Computed values

When the mean line of the regular In atoms inside the amorphous InGa3Zn2O8 in a stack of amorphous HfO2 on amorphous InGa3Zn2O8 is calculated with PBEsol on HSE06 geometries (remark: one small model of the interface), the site-to-site standard deviation of the initial-state In 3d binding energy shift is 0.11 eV.
We ran r2SCAN ΔSCF on r2SCAN+rVV10 geometries on an N atom (bonded to 2 C and Hf) of intact adsorbed Hf(NEtMe)4 on Ru(0001) (clean surface) (coverage 0.63 per nm²) (remark: its lab check passed, but had no case like this; the hole is probably overscreened in this small cell; a charge-transfer final state, so the main line may lie higher) and found that its N 1s core-level binding energy (CLBE, Fermi-level reference, aligned to one measured peak) is 397.88 eV.
When few-layer WSe2 (N = 3) with an AbA-BcB-CaC stacking pattern (sites lettered from the bottom, anions in capitals, in an applied vertical field D/ε0, positive upward, atoms held fixed, steps are vacuum above minus below, without the applied field's own drop) is calculated with LDA (remark: not checked against measurements), the potential step ΔV under a vertical field of 2 V/nm is 3240.3 mV.
When the gas-phase dissociative ionization e⁻ + ZnEt(OiPr) → ZnEt⁺ + OiPr + 2 e⁻ is calculated with B2GP-PLYP-D3(BJ)//ωB97X-D3(BJ) (remark: not checked against measurements), the 0 K thermochemical threshold energy is 10.74 eV.